Simulation summary

[PBE] F–Si(O)(O)–S–Si–OH surface dimer (ε = +0.5%): combined strain and steric hindrance energy = 0.61 eV per dimer, ionisation potential = 5.20 eV
[PBE] HO–Si(O)–NH–Si–NH2 dimer on a +1% strained surface: combined strain and steric hindrance energy = 0.29 eV per dimer, ionisation potential = 4.47 eV
[PBE] Si dimer terminated by F on the left atom and Cl on the right: combined strain and steric hindrance energy = 0.22 eV per dimer, ionisation potential = 5.97 eV
[PBE] NC–Si(NH)–O–Si–Br surface dimer under +1% strain: combined strain and steric hindrance energy = 1.06 eV per dimer, ionisation potential = 6.69 eV
[PBE] F–Si–Si–SH dimers: combined strain and steric hindrance energy = 0.09 eV per dimer, ionisation potential = 5.42 eV
[PBE] H–Si(NH)–O–Si(NH)–OCH3 dimers: combined strain and steric hindrance energy = 1.83 eV per dimer, ionisation potential = 3.72 eV
[PBE] surface of NC–Si–NH–Si(O)–H dimers strained by −1%: combined strain and steric hindrance energy = 1.04 eV per dimer, ionisation potential = 5.97 eV
[PBE] Cl–Si–Si–PH2 dimers at +1% strain: combined strain and steric hindrance energy = -0.02 eV per dimer
[PBE] H3C–Si(O)(O)–Si–OH dimers at −2% strain: combined strain and steric hindrance energy = 0.98 eV per dimer, ionisation potential = 3.84 eV
[PBE] Si–O–Si(NH) dimer capped with hydrogen on the left and OCH3 on the right: combined strain and steric hindrance energy = 0.77 eV per dimer, ionisation potential = 4.00 eV
[PBE] H3CO–Si(O)(O)–Si–OH surface dimer under +0.5% strain: combined strain and steric hindrance energy = 0.74 eV per dimer
[PBE] NC–Si(μ-CH2)Si–NH2 dimer structure strained by −1%: combined strain and steric hindrance energy = 0.61 eV per dimer, ionisation potential = 5.69 eV